Calculated properties

HfZrO4 (Pc), Cr on Hf's site, polar orthorhombic phase, Hf and Zr in alternate (001) planes, charge 0, spin 1, about C1 symmetry, nucleus: Hf with 7 O at 2.03 to 2.40 Å, 3.48 Å from the atom with the most spin by HSE06 (remark: hardly checked against measurements for such a metal; the isotropic part lacks core polarization) => isotropic ¹⁷⁷Hf hyperfine coupling a 1.56 MHz, axial ¹⁷⁷Hf hyperfine coupling b (A∥ = a + 2b) 0.15 MHz
baddeleyite-type hafnium dioxide, N atom occupying an O lattice site next to a Ca atom occupying a Hf lattice site (NO–CaHf), charge +1, spin 1, on the O site with 3 Hf at a mean 2.08 Å, about C1 symmetry, nucleus: Hf with 7 O at 2.03 to 2.36 Å, 3.13 Å from the atom with the most spin by PBEsol on HSE06 geometries (remark: the isotropic part lacks core polarization) => isotropic ¹⁷⁷Hf hyperfine coupling a 14.7 MHz, axial ¹⁷⁷Hf hyperfine coupling b (A∥ = a + 2b) 2.00 MHz
alpha-aluminium oxide (R-3c), Hf atom occupying an Al lattice site next to a Ca atom occupying an Al lattice site (HfAl–CaAl), charge -1, spin 1/2, about C3 symmetry, nucleus: Hf with 6 O at 2.06 to 2.13 Å, part of the defect and with the most spin by DD-PBE0 on HSE06 geometries (remark: hardly checked against measurements for such a metal; the orbital term is left out, and may be large; the isotropic part lacks core polarization) => isotropic ¹⁷⁷Hf hyperfine coupling a 35.4 MHz, axial ¹⁷⁷Hf hyperfine coupling b (A∥ = a + 2b) 11.3 MHz
cubic yttrium(III) oxide, Y monovacancy next to a Hf atom occupying an Y lattice site (VY–HfY), charge -1, spin 1/2, on the Y site with 6 O at a mean 2.28 Å and the Y site with 6 O at a mean 2.28 Å, about C1 symmetry, nucleus: Hf with 6 O at 1.98 to 2.27 Å, part of the defect, 5.67 Å from the atom with the most spin by PBEsol on HSE06 geometries (remark: this charge is never the stable one; the isotropic part lacks core polarization) => isotropic ¹⁷⁷Hf hyperfine coupling a -0.09 MHz, axial ¹⁷⁷Hf hyperfine coupling b (A∥ = a + 2b) 0.04 MHz
w-aluminum nitride, S atom occupying a N lattice site next to a Hf atom occupying an Al lattice site (SN–HfAl), charge 0, spin 1, about C3v symmetry, nucleus: Hf with 4 N at 2.10 to 2.45 Å and 1 S at 2.40 Å, part of the defect and with the most spin by DD-PBE0 on HSE06 geometries (remark: hardly checked against measurements for such a metal; the orbital term is left out, and may be large; the isotropic part lacks core polarization) => isotropic ¹⁷⁷Hf hyperfine coupling a -39.2 MHz, axial ¹⁷⁷Hf hyperfine coupling b (A∥ = a + 2b) 4.43 MHz
hafnon (hafnium orthosilicate), Si monovacancy (VSi), charge +2, spin 2, about Cs symmetry, nucleus: Hf with 8 O at 2.06 to 2.30 Å, 4.68 Å from the atom with the most spin by HSE06 (remark: a lower, rearranged state exists; the state is in doubt; the isotropic part lacks core polarization) => isotropic ¹⁷⁷Hf hyperfine coupling a -7.75 MHz, axial ¹⁷⁷Hf hyperfine coupling b (A∥ = a + 2b) 0.27 MHz